{"formula": "CeFe4B4", "sg": "P4_2/n", "case": "Os_Fe center, Os doping level: 6.25%", "xc": "hybrid DFT (HSE06)", "calculated widest DOS gap near the Fermi level EF [eV]": 0.643, "calculated energy gap between occupied and unoccupied states [eV]": 0.643}